Simulation summary

4H-silicon carbide, substitutional Al impurity at the Si site next to a substitutional Mg impurity at the Si site (AlSi–MgSi), 4H polytype, charge -1, spin 1, on the hexagonal site of Si and the quasi-cubic site of Si, about Cs symmetry, nucleus: C with 3 Si at 1.86 to 1.87 Å and 1 Mg at 2.15 Å, 3.55 Å from the atom with the most spin by PBEsol on HSE06 geometries => ¹³C Fermi contact term a 13.0 MHz, ¹³C anisotropic hyperfine parameter b (A∥ = a + 2b) 17.2 MHz, integrated spin magnetization in the atom's Voronoi volume 0.372 electrons